We ran DFT (r2SCAN) on tetragonal Pt$_{9}$VMg$_{2}$ [P4/mmm] and found that its mean Bader atomic volume of magnesium is 4.9 Å^3, its mean Bader atomic volume of vanadium is 8.9 Å^3 and its mean Bader atomic volume of platinum is 17.9 Å^3.
When La2YNi2B2N3 [I4/mmm] is calculated with DFT (r2SCAN), the mean Bader atomic volume of lanthanum is 18.2 Å^3, the mean Bader atomic volume of yttrium is 14.2 Å^3, the mean Bader atomic volume of nickel is 12.1 Å^3, the mean Bader atomic volume of boron is 6.8 Å^3 and the mean Bader atomic volume of nitrogen is 15.2 Å^3.
We ran DFT (r2SCAN) on trigonal Y$_{2}$TeO$_{6}$ [P321] and found that its mean Bader atomic volume of yttrium is 12.8 Å^3, its mean Bader atomic volume of tellurium is 8.3 Å^3 and its mean Bader atomic volume of oxygen is 14.9 Å^3.
We ran DFT (r2SCAN) on trigonal Ru$_{2}$KCs$_{3}$O$_{8}$ [P-3m1] and found that its mean Bader atomic volume of cesium is 35.4 Å^3, its mean Bader atomic volume of potassium is 18.7 Å^3, its mean Bader atomic volume of ruthenium is 12.8 Å^3 and its mean Bader atomic volume of oxygen is 18.6 Å^3.
When triclinic C$_{13}$H$_{6}$Br$_{2}$ClN$_{2}$O$_{3}$Re [P-1] is calculated with r2SCAN+rVV10, the mean Bader atomic volume of rhenium is 13.7 Å^3, the mean Bader atomic volume of carbon is 9.9 Å^3, the mean Bader atomic volume of oxygen is 19.9 Å^3, the mean Bader atomic volume of nitrogen is 12.2 Å^3, the mean Bader atomic volume of hydrogen is 6.0 Å^3 and the mean Bader atomic volume of bromine is 36.3 Å^3.
We ran DFT (r2SCAN) on hexagonal Ga$_{4}$Pd$_{6}$Sr [P-6m2] and found that its mean Bader atomic volume of strontium is 17.6 Å^3, its mean Bader atomic volume of palladium is 18.6 Å^3 and its mean Bader atomic volume of gallium is 13.6 Å^3.
We ran r2SCAN+rVV10 on monoclinic C$_{12}$H$_{11}$ClN$_{2}$O$_{8}$ [C2/c] and found that its mean Bader atomic volume of carbon is 9.3 Å^3, its mean Bader atomic volume of hydrogen is 4.4 Å^3, its mean Bader atomic volume of oxygen is 17.1 Å^3, its mean Bader atomic volume of nitrogen is 13.1 Å^3 and its mean Bader atomic volume of chlorine is 5.3 Å^3.
We ran r2SCAN+rVV10 on monoclinic Rb$_{2}$Sb$_{4}$S$_{7}$ [P2$_{1}$/c] and found that its mean Bader atomic volume of rubidium is 27.6 Å^3, its mean Bader atomic volume of antimony is 24.3 Å^3 and its mean Bader atomic volume of sulfur is 30.5 Å^3.
When Sc6NiCu [I4/mmm] is calculated with DFT (r2SCAN), the mean Bader atomic volume of scandium is 19.1 Å^3, the mean Bader atomic volume of nickel is 26.6 Å^3 and the mean Bader atomic volume of copper is 25.5 Å^3.
When LiRaZr2F11 [I4/m] is calculated with DFT (r2SCAN), the mean Bader atomic volume of lithium is 3.3 Å^3, the mean Bader atomic volume of radium is 27.0 Å^3, the mean Bader atomic volume of zirconium is 9.2 Å^3 and the mean Bader atomic volume of fluorine is 13.3 Å^3.
When orthorhombic Ga$_{2}$Sc$_{5}$ [Ibam] is calculated with DFT (r2SCAN), the mean Bader atomic volume of scandium is 15.6 Å^3 and the mean Bader atomic volume of gallium is 36.1 Å^3.
We ran DFT (r2SCAN) on orthorhombic GaPtCu$_{2}$ [Pmmn] and found that its mean Bader atomic volume of copper is 11.2 Å^3, its mean Bader atomic volume of platinum is 18.8 Å^3 and its mean Bader atomic volume of gallium is 11.4 Å^3.
We ran DFT (r2SCAN) on tetragonal PtSe [P4$_{2}$/m] and found that its mean Bader atomic volume of platinum is 21.0 Å^3 and its mean Bader atomic volume of selenium is 18.7 Å^3.
When monoclinic VMgBr$_{4}$ [P2/m] is calculated with r2SCAN+U+rVV10, the mean Bader atomic volume of magnesium is 5.8 Å^3, the mean Bader atomic volume of vanadium is 12.2 Å^3 and the mean Bader atomic volume of bromine is 34.5 Å^3.
When cubic Al$_{8}$Ir$_{4}$V$_{3}$ [Pm-3m] is calculated with DFT (r2SCAN), the mean Bader atomic volume of vanadium is 11.7 Å^3, the mean Bader atomic volume of iridium is 33.1 Å^3 and the mean Bader atomic volume of aluminum is 6.2 Å^3.
When orthorhombic Au$_{3}$AgBa$_{3}$ [Imm2] is calculated with DFT (r2SCAN), the mean Bader atomic volume of barium is 29.7 Å^3, the mean Bader atomic volume of silver is 28.5 Å^3 and the mean Bader atomic volume of gold is 35.8 Å^3.
We ran DFT (r2SCAN) on triclinic CdZn$_{2}$B$_{2}$O$_{6}$ [P1] and found that its mean Bader atomic volume of cadmium is 15.0 Å^3, its mean Bader atomic volume of zinc is 10.5 Å^3, its mean Bader atomic volume of boron is 1.5 Å^3 and its mean Bader atomic volume of oxygen is 13.9 Å^3.
We ran DFT (r2SCAN) on orthorhombic FeW$_{3}$B$_{4}$ [Pmm2] and found that its mean Bader atomic volume of tungsten is 12.8 Å^3, its mean Bader atomic volume of iron is 9.3 Å^3 and its mean Bader atomic volume of boron is 7.9 Å^3.
We ran DFT (r2SCAN) on Pt2Si3 [Pnma] and found that its mean Bader atomic volume of platinum is 21.4 Å^3 and its mean Bader atomic volume of silicon is 12.4 Å^3.
We ran r2SCAN+U on tetragonal NiK$_{2}$F$_{5}$ [P4/mmm] and found that its mean Bader atomic volume of potassium is 19.1 Å^3, its mean Bader atomic volume of nickel is 6.9 Å^3 and its mean Bader atomic volume of fluorine is 14.6 Å^3.
When BaNbTeO6 [P-31c] is calculated with DFT (r2SCAN), the mean Bader atomic volume of barium is 26.2 Å^3, the mean Bader atomic volume of niobium is 9.5 Å^3, the mean Bader atomic volume of tellurium is 10.7 Å^3 and the mean Bader atomic volume of oxygen is 16.4 Å^3.
When orthorhombic GaMn$_{2}$YC [Cmcm] is calculated with DFT (r2SCAN), the mean Bader atomic volume of yttrium is 14.7 Å^3, the mean Bader atomic volume of manganese is 13.6 Å^3, the mean Bader atomic volume of gallium is 18.7 Å^3 and the mean Bader atomic volume of carbon is 15.5 Å^3.
When tetragonal SnPt$_{4}$Ca$_{2}$Ge$_{3}$ [P-4m2] is calculated with DFT (r2SCAN), the mean Bader atomic volume of calcium is 13.8 Å^3, the mean Bader atomic volume of platinum is 24.7 Å^3, the mean Bader atomic volume of tin is 19.1 Å^3 and the mean Bader atomic volume of germanium is 16.6 Å^3.
We ran DFT (r2SCAN) on orthorhombic SrGeO$_{2}$S [Cmcm] and found that its mean Bader atomic volume of strontium is 18.1 Å^3, its mean Bader atomic volume of germanium is 8.2 Å^3, its mean Bader atomic volume of oxygen is 15.3 Å^3 and its mean Bader atomic volume of sulfur is 32.5 Å^3.
We ran DFT (r2SCAN) on SrPdN [P42/mmc] and found that its mean Bader atomic volume of strontium is 17.9 Å^3, its mean Bader atomic volume of palladium is 24.5 Å^3 and its mean Bader atomic volume of nitrogen is 13.8 Å^3.
We ran DFT (r2SCAN) on tetragonal RuV$_{2}$B$_{2}$ [P4/mbm] and found that its mean Bader atomic volume of vanadium is 8.3 Å^3, its mean Bader atomic volume of ruthenium is 15.0 Å^3 and its mean Bader atomic volume of boron is 9.0 Å^3.
When tetragonal InCuIr$_{2}$B [P4/mmm] is calculated with DFT (r2SCAN), the mean Bader atomic volume of iridium is 18.4 Å^3, the mean Bader atomic volume of copper is 11.1 Å^3, the mean Bader atomic volume of indium is 14.8 Å^3 and the mean Bader atomic volume of boron is 6.3 Å^3.
When monoclinic TaNaSiO$_{5}$ [C2/c] is calculated with DFT (r2SCAN), the mean Bader atomic volume of sodium is 8.6 Å^3, the mean Bader atomic volume of tantalum is 8.8 Å^3, the mean Bader atomic volume of silicon is 2.8 Å^3 and the mean Bader atomic volume of oxygen is 15.5 Å^3.
When cubic Al$_{12}$CuSc$_{4}$ [Im-3m] is calculated with DFT (r2SCAN), the mean Bader atomic volume of scandium is 12.0 Å^3, the mean Bader atomic volume of copper is 26.3 Å^3 and the mean Bader atomic volume of aluminum is 17.9 Å^3.
When orthorhombic RuHfSi$_{2}$ [Immm] is calculated with DFT (r2SCAN), the mean Bader atomic volume of hafnium is 13.3 Å^3, the mean Bader atomic volume of ruthenium is 17.0 Å^3 and the mean Bader atomic volume of silicon is 14.9 Å^3.
When La2Pd3Ge3 [Pmmn] is calculated with DFT (r2SCAN), the mean Bader atomic volume of lanthanum is 22.1 Å^3, the mean Bader atomic volume of palladium is 20.9 Å^3 and the mean Bader atomic volume of germanium is 19.8 Å^3.
We ran r2SCAN+rVV10 on tetragonal KAtCl$_{4}$ [I4/mcm] and found that its mean Bader atomic volume of potassium is 20.4 Å^3, its mean Bader atomic volume of astatine is 29.3 Å^3 and its mean Bader atomic volume of chlorine is 32.7 Å^3.